formula; symmetry; functional; average volume per atom [Å³ per atom]
Er₂CCl₂; P3̄m1, trigonal; r2SCAN+D3(BJ); 21